Computed values

Compound; Symmetry; System; Theory; Remark; Result; expt.
hexagonal RbPb(CO3)F; P-6m2; wavelength: 1064; crystal optics for second-harmonic generation (r2SCAN's bands, shifted to HSE06's gap); -; "birefringence at 1064 nm 0.129; shortest phase-matched harmonic 312 nm"; -
NaBa3SiSb; Pmn21; -; an independent-particle absorption spectrum (r2SCAN+rVV10, shifted to G0W0's gap); -; "birefringence at 1064 nm 0.510; refractive index at 1064 nm 3.82; computed height of the onset of absorption above the band gap 0.04 eV"; -
antifluorite Mg2Si; -; -; an independent-particle absorption spectrum (r2SCAN, shifted to G0W0's gap); on G0W0's gap; "birefringence at 1064 nm 0.000; refractive index at 1064 nm 3.77"; refractive index = 4 (at 550 nm, approximate value)
monoclinic YBiTa2O8; P2; wavelength: 1064; crystal optics for second-harmonic generation (r2SCAN+rVV10's bands, shifted to HSE06's gap); -; "birefringence at 1064 nm 0.140; shortest phase-matched harmonic 346 nm"; -